Compound & Space group & Theory & Average distance from the Ni site to its 12 nearest neighbors [Å] \\
\hline
NiPd5Ag2 & P2/m & r²SCAN & 2.723 \\